First-principles data

Formula; Theory; Distance to the nearest H atom (at its lowest site) [Å]; Height above the clean surface's outermost atom (at its lowest site) [Å]; Bader charge (at its lowest site) [e]; Magnitude of its Hirshfeld spin moment (at its lowest site) [μB]
single Cr adatom on 4H-SiC(0001) with one H bonded to each top Si atom; r²SCAN+rVV10; 2.20; 1.34; 0.22; 5.40